DFT results

Zn5CdS5Se [P3m1, trigonal], biaxially strained by +2% in the (11-20) plane, cell otherwise fixed / PBE+D3 / elastic strain energy 9.136 meV atom⁻¹ / average in-plane stress (tensile positive) 3.345 GPa
CoNb3S6 (cobalt niobium sulfide) [P6_322, hexagonal], biaxial ε_∥ = +3%, (0001) plane / SevenNet-0 (machine-learned potential) / elastic strain energy 20.71 meV atom⁻¹ / average in-plane stress (tensile positive) 6.305 GPa
Ge5Si9 [R3m, rhombohedral], +1.5% [0001] uniaxial strain, lateral dimensions fixed / Tersoff (force field) / elastic strain energy 2.596 meV atom⁻¹ / uniaxial stress (tension positive) 2.626 GPa
GaTe (gallium(II) telluride), 2D sheet, +1.5% uniaxial strain along the shortest lattice vector / SevenNet-0 (machine-learned potential) / elastic strain energy 1.219 meV atom⁻¹ / uniaxial stress as force per unit width (positive for tension) 0.675 N/m
GeSi5C5Sn [Pm, monoclinic], biaxial ε_∥ = +1%, (001) plane / PET-MAD-S 1.6 (machine-learned potential) / elastic strain energy 2.794 meV atom⁻¹ / average in-plane stress (tensile positive) 3.574 GPa
ordered Mg0.375Zn0.625O [Pm, monoclinic], +1.5% [001]/[010] shear strain / PBE / elastic strain energy 0.369 meV atom⁻¹ / shearing stress 0.635 GPa
MgCu2TiO4 (magnesium copper titanium oxide) [C2/m, monoclinic], biaxial ε_∥ = +3%, (100) plane / PET-MAD-S 1.6 (machine-learned potential) / elastic strain energy 13.82 meV atom⁻¹ / average in-plane stress (tensile positive) 6.216 GPa
Sn4Ge2Se3Te3 [P3m1, trigonal], +2.25% [0001]/[11-20] shear strain / PBEsol / elastic strain energy 1.525 meV atom⁻¹ / shearing stress 0.841 GPa
Al2Ga2InScN6 [Cm, monoclinic], biaxial ε_∥ = +1%, (100) plane / PBEsol / elastic strain energy 2.089 meV atom⁻¹ / average in-plane stress (tensile positive) 2.846 GPa
Cd2ZnTe3 (cadmium zinc telluride) [I-4m2, tetragonal], biaxial ε_∥ = -3%, (001) plane / Stillinger-Weber (force field) / elastic strain energy 12.91 meV atom⁻¹ / average in-plane stress (tensile positive) -2.154 GPa
InGa3O6 [Cm], +4.5% biaxial strain in the (010) plane / GFN1-xTB (tight binding) / elastic strain energy 31.04 meV atom⁻¹ / average in-plane stress (tensile positive) 8.608 GPa
tetragonal PbTiO3 [P4mm], +0.8% biaxial strain in the (001) plane / PET-MAD-S 1.6 (machine-learned potential) / elastic strain energy 0.802 meV atom⁻¹ / average in-plane stress (tensile positive) 1.191 GPa
ordered Sr0.5Ca0.5RuO3 [Imm2, orthorhombic], +2% [100] uniaxial strain, lateral dimensions fixed / SevenNet-l3i5 (machine-learned potential) / elastic strain energy 3.428 meV atom⁻¹ / uniaxial stress (tension positive) 4.460 GPa
Co-Pd compound CoPd [Pm, monoclinic], +6.75% [001]/[010] shear strain / PET-OMat-S (machine-learned potential) / elastic strain energy 10.28 meV atom⁻¹ / shearing stress 3.562 GPa
Zr3CN2 [P-3m1], +1.5% uniaxial strain along [1-100] / MACE-MPA-0 (machine-learned potential) / elastic strain energy 3.355 meV atom⁻¹ / uniaxial stress (tension positive) 5.697 GPa
anti-CdCl2-type cesium monoxide, biaxial ε_∥ = +2.4%, (0001) plane / r²SCAN+D3(BJ) / elastic strain energy 2.844 meV atom⁻¹ / average in-plane stress (tensile positive) 0.552 GPa
Ga2In4P3As3 [Cm, monoclinic], biaxial ε_∥ = -0.5%, (001) plane / PBE / elastic strain energy 0.508 meV atom⁻¹ / average in-plane stress (tensile positive) -0.605 GPa
Au-Sn-Bi compound Au10SnBi [C2, monoclinic], uniaxial [100] strain of -0.8% / MACE-MPA-0 (machine-learned potential) / elastic strain energy 0.121 meV atom⁻¹ / uniaxial stress (tension positive) -0.248 GPa
HgCdPCl [Pmm2, orthorhombic], biaxially strained by +2.4% in the (010) plane, cell otherwise fixed / PBE / elastic strain energy 4.837 meV atom⁻¹ / average in-plane stress (tensile positive) 1.177 GPa
ordered Rb0.5K0.5CuO2 [Amm2, orthorhombic], biaxial ε_∥ = +0.8%, (001) plane / PBEsol / elastic strain energy 0.649 meV atom⁻¹ / average in-plane stress (tensile positive) 0.782 GPa
ThPt2Ge2 [P4/nmm], -1% biaxial strain in the (001) plane / r²SCAN+D3(BJ) (remark: doubtful) / elastic strain energy 1.991 meV atom⁻¹
ordered Sc0.25Al0.25Ga0.5N [Pm, monoclinic], +3.6% [001]/[100] shear strain / PET-OMat-S (machine-learned potential) / elastic strain energy 4.040 meV atom⁻¹ / shearing stress 2.898 GPa
CuI (cuprous iodide), 2D sheet, uniaxially strained in-plane by -3%, normal to a shortest lattice vector / GFN1-xTB (tight binding) / elastic strain energy 3.538 meV atom⁻¹ / uniaxial stress as force per unit width (positive for tension) -0.789 N/m
ordered Si0.5Ge0.5 [P-6m2, hexagonal], uniaxial [11-20] strain of -1.6% / Tersoff (force field) / elastic strain energy 2.419 meV atom⁻¹ / uniaxial stress (tension positive) -2.259 GPa
CuInSe2 (copper indium diselenide) [P3m1, trigonal], biaxial ε_∥ = +2%, (0001) plane / PBEsol / elastic strain energy 6.410 meV atom⁻¹ / average in-plane stress (tensile positive) 2.148 GPa
As4P3Br3, 2D sheet, uniaxially strained by +2.4% along a shortest lattice vector, transverse dimensions unchanged / PET-OMat-S (machine-learned potential) / elastic strain energy 3.313 meV atom⁻¹ / uniaxial stress as force per unit width (positive for tension) 0.934 N/m
WNb2C3 (tungsten niobium carbide) [P-3m1, trigonal], biaxially strained by +2% in the (0001) plane, cell otherwise fixed / PET-OMAD-S (machine-learned potential) / elastic strain energy 16.71 meV atom⁻¹ / average in-plane stress (tensile positive) 12.09 GPa
ordered GaP0.4As0.6 [Imm2, orthorhombic], uniaxial [010] strain of -2% / GFN1-xTB (tight binding) / elastic strain energy 2.701 meV atom⁻¹ / uniaxial stress (tension positive) -1.903 GPa
Na-Mn-Bi compound NaMnBi [P4/nmm, tetragonal], biaxial ε_∥ = +0.75%, (110) plane / PET-OMat-S (machine-learned potential) / elastic strain energy 0.380 meV atom⁻¹ / average in-plane stress (tensile positive) 0.274 GPa
Ti-W-Al compound Ti3W2Al11 [P4mm, tetragonal], uniaxial [110] strain of -0.8% / EAM (force field) / elastic strain energy 0.324 meV atom⁻¹ / uniaxial stress (tension positive) -0.772 GPa
Sc3GaO6 [R3], +2.4% uniaxial strain along [1-100] / MACE-MPA-0 (machine-learned potential) / elastic strain energy 4.022 meV atom⁻¹ / uniaxial stress (tension positive) 4.634 GPa
MoRu9 [P-6m2], -1.5% biaxial strain in the (0001) plane / GFN1-xTB (tight binding) / elastic strain energy 9.046 meV atom⁻¹ / average in-plane stress (tensile positive) -7.146 GPa